Simulation summary

Formula  Space group  Case  lab value  Theory  Result
WSSe  -  sheet, -1% biaxial strain in its plane  -  GFN1-xTB (tight binding)  orientationally averaged effective hole mass (harmonic average) 0.788 m0; E(ε) − E(0) 2.372 meV per atom; mean in-plane stress (σxx + σyy)/2 (negative in compression) -1.316 N/m
V2TaNbO8  #21  -  -  DFT (PBE)  cell parameter a 5.508 Å; b 9.837 Å; c-axis lattice parameter 5.508 Å; density ρ 5.605 g/cc; ⟨dNN⟩ 1.990 Å; d_min(O–first shell) 1.982 Å
NaMnBi  P4/nmm  -0.75% biaxial strain in the (110) plane  -  vdW-DF-cx  magnetic moment 0.00 μB/atom
BaSrTi2O6  #123  under an applied pressure of 3 GPa  -  DFT (PBE)  volume per atom 12.5 Å³/atom
MoIrCoNi  #47  [100], [001] shear strain component = +1.5%  -  DFT (PBE)  electronic DOS in a window of about ±0.2 eV centered on the Fermi energy 1.094 states/eV per atom; average vF 2.430 10⁵ m/s
SiO2  #152  +3.6% (0001) biaxial strain  -  DFT (PBEsol)  E(ε) − E(0) 7.350 meV per atom; mean in-plane normal stress in the tension-positive convention 2.433 GPa
NbO2  Pbca  +2% biaxial strain in the (001) plane  unstrained NbO2 (I41/a): density = 5.9 g/cm³ (single crystal, 293 K)  DFT (PBE)  cell parameter a 5.113 Å; b 5.423 Å; c-axis lattice parameter 9.723 Å; density ρ 6.155 g/cc; ⟨dNN⟩ 2.085 Å; d_min(O–first shell) 2.048 Å
MnPtNi6  #225  +2.4% (111) biaxial strain  -  DFT (PBEsol)  electronic DOS in a window of about ±0.2 eV centered on the Fermi energy 1.196 states/eV per atom; spin polarization near the Fermi level -46.92 %; maximum local spin moment 3.504 Bohr magnetons; E(ε) − E(0) 17.06 meV per atom; mean in-plane normal stress in the tension-positive convention 9.615 GPa
In5P2AsBi2  #8  lattice fixed to that of In5P2AsSb2  -  r2SCAN+D3(BJ)  calculated VBM–CBM gap 0.00 eV
Ni4Zn  #166  under uniaxial strain of -1.6% in the [0001] direction  -  DFT (PBE)  mean transverse normal strain 0.446 %
tetragonal BaTiO3  #99  -  smallest direct gap = 3.05 eV (298 K, optical absorption)  GW (G0W0@PBE)  calculated direct gap Eg,dir 3.725 eV
Cu2NiTe3  #187  -  -  DFT (r2SCAN)  magnetic moment 0.13 μB/atom
Pr2O3  #164  under uniaxial strain of -1% in the [0001] direction  -  WC  magnetic moment 0.80 μB/atom
YN  #194  -  -  DFT (r2SCAN)  lowest ω_opt(Γ) (< 0 if imaginary) 161.6 1/cm
ordered PbS0.75Se0.25  #13  -  -  SevenNet-l3i5 (machine-learned potential)  shear modulus (VRH average) 23.53 GPa; isotropic Young's modulus in the Voigt–Reuss–Hill (VRH) scheme 61.11 GPa; ω_max(Γ) of the simulation cell 204.5 1/cm; energy per atom referenced to the I4/mmm atomic arrangement -1.880 meV per atom; isotropic Poisson ratio (VRH) 0.298; aggregate compressional wave velocity VP 3.308 km/s
Cs2CdS2O6  R-3m  -  -  DFT (PBEsol)  cell parameter a 5.631 Å; c-axis lattice parameter 20.91 Å; density ρ 4.670 g/cc; ⟨dNN⟩ 1.899 Å